Simulation summary

amorphous Al2O3 with 7.2 OH per nm², reaction OH* + aniline → NHPh* + H2O, 1.11 nm² cell; r2SCAN+rVV10 (remark: one patch of a glass that a learned potential made; the slab has a lower form); Bader charge of the reacting Al atom at the transition state 2.58 e; Bader charge of the reacting O atom at the transition state -1.30 e; Bader charge of the reacting N atom at the transition state -1.43 e; Bader charge of the reacting H atom at the transition state 0.56 e
α-cristobalite SiO2(101) terminated by 4.9 non-geminal single silanol groups per nm², reaction O-AlMe(OiPr)* + H2O → O-Al(OH)(OiPr)* + CH4 (co-reactant's ligand exchange; following O-H* + AlMe2(OiPr) → O-AlMe(OiPr)* + CH4; the grafted Al is bonded to one O and one OH of the surface), cell cross-section 1.63 nm² parallel to the surface; r2SCAN+rVV10; Bader charge of the reacting Al atom at the transition state 2.57 e; Bader charge of the reacting C atom at the transition state -0.64 e; Bader charge of the reacting O atom at the transition state -1.35 e; Bader charge of the reacting H atom at the transition state 0.52 e